DFT results

SiOCH, modeled as methylated amorphous SiO₂ with 2.8 Si-CH₃ and 1.4 OH per nm², dicarbonyl(cyclopentadienyl)(ethyl)ruthenium adsorbed on a full inhibitor layer of acetic acid (bound by AcOH + OH* → C2H3O2* + H2O; 0.7 per nm²), in-plane cell area 1.45 nm² by r2SCAN+rVV10 (remark: not checked against measurements; one patch of a glass that a learned potential made; the slab may have a lower form) -> E_ads of the molecule (negative = bound) -0.59 eV
a-Si₃N₄ with an areal density of 4.3 per nm² for NH₂ and 4.3 per nm² for NH, tetrakis(ethylmethylamido)hafnium adsorbed on a full inhibitor layer of acetic acid (bound by AcOH + NH2* → C2H3O2* + NH3; 4.3 per nm²), in-plane cell area 1.16 nm² by ωB97M-V//r2SCAN+rVV10 (remark: not checked against measurements; crowded by its periodic images; one patch of a glass that a learned potential made; the slab has a lower form) -> E_ads of the molecule (negative = bound) -1.12 eV